DFT results

Calculations on neutral V_As (site 3 of 3) in In4Ga2As3Sb3 (space group Pm) (24-atom cell) with GAM yield a mean density of states in a window of roughly ±0.4 eV centred on E_F of 0.171 states/eV per atom.

With r²SCAN+D3(BJ), we obtain for Po6Bi4As2Se3 (space group C2/m) a formation energy of -0.2 eV per atom.

With HISS, we obtain for a (100) slab of ordered Sn0.5Ge0.5 (space group P2_1) (12.6 Å film, hydrogen-capped) a CBM depth below vacuum of 3.9 eV.

With PET-OMat-S (machine-learned potential), we obtain for YbNi2Ge2 (space group I4/mmm) an atomic volume of 16 Å^3/atom.

Calculations on Na substituting for Zr in YZr2Zn9 (space group C2/m) (1 in 6) with r2SCAN meta-GGA yield a mean density of states in a window of roughly ±0.4 eV centred on E_F of 0.526 states/eV per atom.

With TM, we obtain for neutral Se_i in HfTaSe (space group P4/nmm) (24-atom cell, from the pure elements) (remark: doubtful: it includes the strain energy of another functional's geometry) a ΔE_f of 2.4 eV.

With DFT-LDA, we obtain for NpCo2 (space group Fd-3m) a mean density of states in a window of roughly ±0.4 eV centred on E_F of 2.117 states/eV per atom, a spin polarization near the Fermi level of 41.34 % and a largest atomic spin magnetic moment of 2.090 μB. When it is measured, the ordered moment is 0.5 μB (Laves phase, polycrystal, for Np, 5 K, field-induced ferromagnetic state above 25 kOe, neutron diffraction).

With optPBE-vdW, we obtain for neutral V_Si (next to 4 Si) in a sheet of Si2Se (24-atom cell, Se-rich) (remark: doubtful: it includes the strain energy of another functional's geometry) a ΔE_f of 1.7 eV.